Computed values

Calculations on Mn$_{Ni}$ in trirutile NiTa$_{2}$O$_{6}$ (1 in 4) with GGA-PBEsol (remark: doubtful: the moment doesn't fit the electron count, so bands are partly filled on this k-mesh) yield a calculated widest band gap in the vicinity of the Fermi level of 0.368 eV and a calculated energy gap between occupied and unoccupied states of 0.000 eV. Calculations on a neutral Ga vacancy (site 2 of 2) in InGa6P7 [R3] (28-atom cell) with HSE yield a calculated widest band gap in the vicinity of the Fermi level of 1.358 eV, a calculated energy gap between occupied and unoccupied states of 0.297 eV, a total magnetization of the cell of 3 μ_B and a largest on-site spin moment of 0.320 μ_B. Calculations on Bi$_{As}$ in CaGa$_{2}$As$_{2}$ [P6$_{3}$/mmc] (3.57% Bi) with r²SCAN yield a calculated widest band gap in the vicinity of the Fermi level of 0.238 eV and a calculated energy gap between occupied and unoccupied states of 0.238 eV. With HISS, we obtain for Os$_{Re}$ (site 2 of 3) in Cs$_{4}$Re$_{6}$Se$_{13}$ [C2/c] (1 in 12) a calculated widest band gap in the vicinity of the Fermi level of 1.359 eV, a calculated energy gap between occupied and unoccupied states of 1.359 eV, a total magnetization of the cell of 1 μ_B and a largest on-site spin moment of 0.314 μ_B. Calculations on Sr$_{Ba}$ (6-fold site) in Ba$_{3}$MoO$_{6}$ [P2$_{1}$/c] (1 in 12) with DD-RSH-CAM yield a calculated widest band gap in the vicinity of the Fermi level of 4.652 eV and a calculated energy gap between occupied and unoccupied states of 4.652 eV. With DD-RSH-CAM, we obtain for Zn$_{7}$S$_{6}$Se [R3m] a calculated widest band gap in the vicinity of the Fermi level of 3.234 eV and a calculated energy gap between occupied and unoccupied states of 3.234 eV. With GGA-PBEsol, we obtain for Zn$_{Al}$ (site 4 of 4) in GaAl$_{2}$As$_{3}$ [Pm] (6.25% Zn) a calculated widest band gap in the vicinity of the Fermi level of 1.191 eV and a calculated energy gap between occupied and unoccupied states of 0.000 eV. With HSE06+D3(BJ), we obtain for HfZrSSe$_{3}$ [P2/m] a calculated widest band gap in the vicinity of the Fermi level of 0.976 eV and a calculated energy gap between occupied and unoccupied states of 0.976 eV.